Q: What does SevenNet-0 (machine-learned potential) give for Cu5Pt3 (P-6m2)?
A: The isotropic shear modulus μ (Hill approximation) is 27.85 GPa, the Hill Young's modulus E<sub>H</sub> is 79.09 GPa, the elastic constant C<sub>11</sub> is 211.6 GPa, the elastic constant C<sub>12</sub> is 180.1 GPa, the elastic constant C<sub>13</sub> is 105.7 GPa and the elastic constant C<sub>33</sub> is 278.7 GPa.

Q: What does PET-OMAD-S (machine-learned potential) give for hexagonal tantalum monophosphide (P-6m2, no. 187)?
A: The isotropic shear modulus μ (Hill approximation) is 112.2 GPa, the Hill Young's modulus E<sub>H</sub> is 283.2 GPa, the elastic constant C<sub>11</sub> is 268.0 GPa, the elastic constant C<sub>12</sub> is 119.6 GPa, the elastic constant C<sub>13</sub> is 167.1 GPa and the elastic constant C<sub>33</sub> is 405.1 GPa.

Q: What does MACE-MPA-0 (machine-learned potential) give for Au4In5Ga3 (P-43m)?
A: The isotropic shear modulus μ (Hill approximation) is 14.06 GPa, the Hill Young's modulus E<sub>H</sub> is 38.97 GPa, the elastic constant C<sub>11</sub> is 73.81 GPa, the elastic constant C<sub>12</sub> is 48.55 GPa, the elastic constant C<sub>44</sub> is 15.10 GPa and the ν<sub>H</sub> is 0.386.

Q: What does SevenNet-l3i5 (machine-learned potential) give for monoclinic Sr₂RuSnO₆ (C2/m)?
A: The isotropic shear modulus μ (Hill approximation) is 47.44 GPa, the Hill Young's modulus E<sub>H</sub> is 129.2 GPa, the ν<sub>H</sub> is 0.362, the polycrystalline longitudinal sound velocity is 5.975 km/s, the transverse elastic wave velocity in the polycrystal is 2.779 km/s and the Debye temperature from elastic constants is 393.5 K.

Q: What does MACE-MPA-0 (machine-learned potential) give for trigonal intermetallic RuIr<sub>2</sub>Ni (P3m1, no. 156)?
A: The isotropic shear modulus μ (Hill approximation) is 146.0 GPa, the Hill Young's modulus E<sub>H</sub> is 378.8 GPa, the elastic constant C<sub>11</sub> is 581.6 GPa, the elastic constant C<sub>12</sub> is 234.8 GPa, the elastic constant C<sub>13</sub> is 190.4 GPa and the elastic constant C<sub>33</sub> is 445.3 GPa.

Task: estimate the PW91 result for orthorhombic AgBiPCl (Pmn2<sub>1</sub>, no. 31).
Answer: isotropic shear modulus μ (Hill approximation) 14.50 GPa, Hill Young's modulus E<sub>H</sub> 38.17 GPa, ν<sub>H</sub> 0.316, polycrystalline longitudinal sound velocity 2.910 km/s and transverse elastic wave velocity in the polycrystal 1.509 km/s

Q: What does r2SCAN+rVV10 give for cubic calcium titanium oxide?
A: The isotropic shear modulus μ (Hill approximation) is 118.7 GPa, the Hill Young's modulus E<sub>H</sub> is 297.0 GPa, the elastic constant C<sub>11</sub> is 382.8 GPa, the elastic constant C<sub>12</sub> is 106.7 GPa and the elastic constant C<sub>44</sub> is 107.3 GPa.
As measured, CaTiO3 (perovskite, Pnma) has a shear modulus of 104 GPa (isotropic aggregate value).

Q: What does PET-OMat-S (machine-learned potential) give for hexagonal NbTiN<sub>2</sub> (niobium titanium nitride) (P-6m2, no. 187)?
A: The isotropic shear modulus μ (Hill approximation) is 186.6 GPa, the Hill Young's modulus E<sub>H</sub> is 458.2 GPa, the elastic constant C<sub>11</sub> is 529.1 GPa, the elastic constant C<sub>12</sub> is 151.5 GPa, the elastic constant C<sub>13</sub> is 121.0 GPa and the elastic constant C<sub>33</sub> is 695.3 GPa.

Task: estimate the PET-MAD-S 1.6 (machine-learned potential) result for tetragonal In<sub>2</sub>AsBi (P-4m2, no. 115).
Answer: isotropic shear modulus μ (Hill approximation) 17.62 GPa, Hill Young's modulus E<sub>H</sub> 47.69 GPa, elastic constant C<sub>11</sub> 83.27 GPa, elastic constant C<sub>12</sub> 51.02 GPa, elastic constant C<sub>13</sub> 39.99 GPa and elastic constant C<sub>33</sub> 65.85 GPa

Task: estimate the SevenNet-l3i5 (machine-learned potential) result for monoclinic PtPd<sub>2</sub>CoSi<sub>4</sub> (platinum palladium cobalt silicide) (Pm, no. 6).
Answer: isotropic shear modulus μ (Hill approximation) 41.44 GPa, Hill Young's modulus E<sub>H</sub> 114.8 GPa, ν<sub>H</sub> 0.385, polycrystalline longitudinal sound velocity 5.129 km/s, transverse elastic wave velocity in the polycrystal 2.219 km/s and Debye temperature from elastic constants 307.6 K

Q: What does PET-OMat-S (machine-learned potential) give for hexagonal Ge<sub>3</sub>Hf<sub>3</sub>N<sub>8</sub> (P-6, no. 174)?
A: The isotropic shear modulus μ (Hill approximation) is 35.93 GPa, the Hill Young's modulus E<sub>H</sub> is 99.31 GPa, the elastic constant C<sub>11</sub> is 188.9 GPa, the elastic constant C<sub>12</sub> is 128.7 GPa, the elastic constant C<sub>13</sub> is 91.75 GPa and the elastic constant C<sub>33</sub> is 262.3 GPa.

Task: estimate the PET-MAD-S 1.6 (machine-learned potential) result for orthorhombic YNbSi<sub>2</sub> (yttrium niobium silicide) (Pmn2<sub>1</sub>, no. 31).
Answer: isotropic shear modulus μ (Hill approximation) 78.29 GPa and Hill Young's modulus E<sub>H</sub> 192.2 GPa

Q: What does PET-OMat-S (machine-learned potential) give for trigonal ordered Cd<sub>0.5</sub>Zn<sub>0.5</sub>Te (P3m1, no. 156)?
A: The isotropic shear modulus μ (Hill approximation) is 16.54 GPa, the Hill Young's modulus E<sub>H</sub> is 43.23 GPa, the elastic constant C<sub>11</sub> is 58.94 GPa, the elastic constant C<sub>12</sub> is 29.01 GPa, the elastic constant C<sub>13</sub> is 21.26 GPa and the elastic constant C<sub>33</sub> is 75.87 GPa.

Task: estimate the MACE-MPA-0 (machine-learned potential) result for w-BN (P63mc).
Answer: isotropic shear modulus μ (Hill approximation) 316.1 GPa, Hill Young's modulus E<sub>H</sub> 751.1 GPa, elastic constant C<sub>11</sub> 864.2 GPa, elastic constant C<sub>12</sub> 194.5 GPa, elastic constant C<sub>13</sub> 126.2 GPa and elastic constant C<sub>33</sub> 990.0 GPa
Experiment gives BN (cubic (c-BN), F-43m) a shear modulus of 405 GPa. Experiment gives BN (hexagonal, P63/mmc) a Young's modulus of 33.8 GPa (ceramic, 298 K, hot-pressed, perpendicular to pressing direction).

Task: estimate the SevenNet-0 (machine-learned potential) result for CrSi2-type WAl<sub>2</sub> (P6<sub>2</sub>22, no. 180) (remark: doubtful: the cell is unstable against strain in DFT).
Answer: isotropic shear modulus μ (Hill approximation) 26.30 GPa, Hill Young's modulus E<sub>H</sub> 74.57 GPa, elastic constant C<sub>11</sub> 208.5 GPa, elastic constant C<sub>12</sub> 117.1 GPa, elastic constant C<sub>13</sub> 121.6 GPa and elastic constant C<sub>33</sub> 224.1 GPa

Q: What does SevenNet-0 (machine-learned potential) give for KBaI2Br (P4/mmm)?
A: The isotropic shear modulus μ (Hill approximation) is 5.14 GPa, the Hill Young's modulus E<sub>H</sub> is 14.40 GPa, the elastic constant C<sub>11</sub> is 47.72 GPa, the elastic constant C<sub>12</sub> is 16.50 GPa, the elastic constant C<sub>13</sub> is 12.74 GPa and the elastic constant C<sub>33</sub> is 38.36 GPa.